First-principles data

crystal	space group	theory	magnetic moment [μB per atom]
Ca4AuSb3	#162	r2SCAN	0.00
Zr3B2	#127	r2SCAN	0.00
PdAs2S4	#15	r²SCAN+rVV10	0.00
BiCuVO6	#1	r²SCAN+rVV10	0.02
NaHf2O3(BO3)	#14	r2SCAN	0.00
Rb4NaGeO3(NH)(NH2)	#15	r2SCAN	0.00
YAu3P2	#8	r²SCAN+rVV10	0.00
Au2O3Se3S	C2/m	r²SCAN+rVV10	0.00
ZrMoO4	#14	r2SCAN	0.00
ScMoSbO6	Pna21	r²SCAN+rVV10	0.00
Fe6GaGe	#187	r2SCAN	1.89
RbCoO2	#15	r²SCAN+U	0.20